r2SCAN run on C14 HfAl2 (space group P63/mmc) (remark: doubtful: the average over energy may be far from the value at the Fermi level itself, and can even change the other way) finished: density of states within about 0.4 eV of the Fermi level = 0.314 states/eV per atom
r²SCAN+SOC run on tetragonal Zr2Al (space group I4/mcm), neutral Vac_Al, 24-atom cell finished: density of states within about 0.4 eV of the Fermi level = 0.966 states/eV per atom
r2SCAN run on trigonal B3N2P (space group P3m1), S_P, 1 in 4 finished: density of states within about 0.4 eV of the Fermi level = 0.085 states/eV per atom
rVV10 run on orthorhombic NbMoSe4 (space group Pmma), Fe_Nb, 25% Fe finished: density of states within about 0.4 eV of the Fermi level = 0.440 states/eV per atom, spin polarisation near the Fermi level = 11.04 %, net spin moment of the cell = 0.651 μB, largest spin moment on one atom = 0.754 μB
AM05 run on monoclinic Zr3Ta4C7 (space group C2/m) finished: density of states within about 0.4 eV of the Fermi level = 0.288 states/eV per atom
PBE run on tetragonal BaTaAu4Al4 (space group P4mm), neutral Au_Al (site 2 of 3), 30-atom cell finished: density of states within about 0.4 eV of the Fermi level = 0.497 states/eV per atom
r2SCAN run on CrW3C2N2 (space group Fmm2), neutral Cr-on-W antisite (next to 4 C and 2 N), under -2.4% of biaxial strain in the (001) plane (on the ordered crystal's own axes), 24-atom cell finished: density of states within about 0.4 eV of the Fermi level = 0.363 states/eV per atom
LDA run on trigonal GaAlNAs (space group P3m1), neutral Vac_Al, 36-atom cell finished: density of states within about 0.4 eV of the Fermi level = 0.125 states/eV per atom
PBEsol run on orthorhombic CSi7 (space group Amm2), P_C, 1 in 4 finished: density of states within about 0.4 eV of the Fermi level = 0.129 states/eV per atom
PBEsol run on trigonal WMo3N4 (space group P-3m1), B_N (next to 3 Mo and 3 W), 1 in 16 finished: density of states within about 0.4 eV of the Fermi level = 0.371 states/eV per atom
PBE run on MgAl2 (space group I41/amd), Zn substituting for Al, under +1.5% of biaxial strain in the (001) plane, 1 in 16 finished: density of states within about 0.4 eV of the Fermi level = 0.403 states/eV per atom
PBE run on tetrataenite (FeNi) finished: density of states within about 0.4 eV of the Fermi level = 0.702 states/eV per atom, spin polarisation near the Fermi level = -37.47 %, largest spin moment on one atom = 2.639 μB [lab value: Fe0.5Ni0.5 (alloy, Fm-3m): ordered moment 2.54 μB (single crystal, for Fe, 300 K, disordered, neutron scattering)]
PBE run on rhombohedral Li4Au2GaAs (space group R3m) finished: density of states within about 0.4 eV of the Fermi level = 0.233 states/eV per atom
PBE run on trigonal Zr2NbN3 (space group P-3m1), S_N (next to 6 Zr), 1 in 12 finished: density of states within about 0.4 eV of the Fermi level = 0.372 states/eV per atom
PBE run on hexagonal Nb3VC2N2 (space group P-6m2) finished: density of states within about 0.4 eV of the Fermi level = 0.477 states/eV per atom
PBE run on tetragonal LiInTe2 (space group P4/mmm) (remark: doubtful) finished: density of states within about 0.4 eV of the Fermi level = 0.469 states/eV per atom
vdW-DF2 run on monoclinic PtSe2 (space group C2/m) finished: density of states within about 0.4 eV of the Fermi level = 0.244 states/eV per atom
GFN1-xTB (tight binding) run on tetragonal Si3C (space group P-4m2), neutral Vac_C, 32-atom cell finished: density of states within about 0.4 eV of the Fermi level = 0.268 states/eV per atom
r2SCAN run on Zr2S3Se (space group P3m1), neutral S vacancy (site 1 of 3), 24-atom cell finished: density of states within about 0.4 eV of the Fermi level = 0.256 states/eV per atom
PBEsol run on TiTa2NbC4 (space group R3m), neutral Ti vacancy, 32-atom cell finished: density of states within about 0.4 eV of the Fermi level = 0.303 states/eV per atom
GFN1-xTB (tight binding) run on NbSi3C4 (space group P3m1), neutral C vacancy (site 2 of 4), 32-atom cell finished: density of states within about 0.4 eV of the Fermi level = 0.579 states/eV per atom
r2SCAN run on orthorhombic ZrTa2C3 (space group Pmmm), neutral C_i, 24-atom cell finished: density of states within about 0.4 eV of the Fermi level = 0.261 states/eV per atom
PBE run on B1 ZrN, O_N, 1 in 16 finished: density of states within about 0.4 eV of the Fermi level = 0.323 states/eV per atom
LAK run on cubic HfTiW4 (space group F-43m) finished: density of states within about 0.4 eV of the Fermi level = 0.395 states/eV per atom
SCAN run on W2C (space group P-31m), neutral W interstitial, 27-atom cell finished: density of states within about 0.4 eV of the Fermi level = 0.438 states/eV per atom
PBE run on RhPt2 (space group P-3m1), under +1.5% of biaxial strain in the (0001) plane ({111} on the underlying cubic axes) (remark: doubtful: the average over energy may be far from the value at the Fermi level itself, and can even change the other way) finished: density of states within about 0.4 eV of the Fermi level = 1.659 states/eV per atom
PBE run on orthorhombic LiNbSO (space group Pmm2), neutral Vac_S, 32-atom cell finished: density of states within about 0.4 eV of the Fermi level = 0.208 states/eV per atom
r2SCAN run on Nb3Ir (space group Pm-3n), neutral Ir vacancy, 32-atom cell finished: density of states within about 0.4 eV of the Fermi level = 0.770 states/eV per atom
PBE+D3(BJ) run on trigonal V2S2SeTe (space group P3m1) finished: density of states within about 0.4 eV of the Fermi level = 0.625 states/eV per atom, spin polarisation near the Fermi level = -24.90 %, largest spin moment on one atom = 0.880 μB
PBE run on trigonal CoAl2 (space group P-3m1), Zn_Co, 25% Zn finished: density of states within about 0.4 eV of the Fermi level = 0.652 states/eV per atom, spin polarisation near the Fermi level = -35.10 %, net spin moment of the cell = 3.609 μB, largest spin moment on one atom = 1.456 μB
PBEsol run on trigonal HfZr3CN3 (space group P3m1), F_C, 1 in 4 finished: density of states within about 0.4 eV of the Fermi level = 0.265 states/eV per atom
PBE run on rhombohedral Mn3Co3Si2 (space group R-3m) finished: density of states within about 0.4 eV of the Fermi level = 0.986 states/eV per atom, spin polarisation near the Fermi level = -5.21 %, largest spin moment on one atom = 2.768 μB